HfSnO₄ (space group Cmmm, orthorhombic) (-4.5% biaxial strain in the (001) plane) was studied in LDA (VWN), where its computed band gap equals 2.6 eV.
Within GGA-PBEsol, V₆GaSb (space group Pm3̄, cubic) (on the lattice of V6SnSb) is found to have a computed band gap of 0.0 eV.
ordered Sc₀.₇₅Al₀.₂₅N (space group Cmmm, orthorhombic) was studied in MS1, where its computed band gap equals 0.8 eV.
Within SCAN0, NaNbTe₂ (space group P6̄m2, hexagonal) is found to have a computed band gap of 1.5 eV.
Within DD-r2SCANH, ordered In₀.₅Al₀.₅Sb₀.₂₅As₀.₇₅ (space group P4̄m2, tetragonal) is found to have a computed band gap of 1.2 eV.
Within HSE06+D3(BJ), ordered ScOI₀.₂₅Br₀.₇₅ (space group Cm, monoclinic) is found to have a computed band gap of 3.2 eV.
Within r²SCAN, ordered Zn₀.₇₅Cd₀.₂₅ (space group R3̄m, rhombohedral) (on the lattice of Zn3In) is found to have a computed band gap of 0.0 eV.
ordered Hf₀.₅Zr₀.₅S₂ (space group P2/m, monoclinic) (-1.6% biaxial strain in the (001) plane) was studied in r2SCAN+rVV10, where its computed band gap equals 1.0 eV.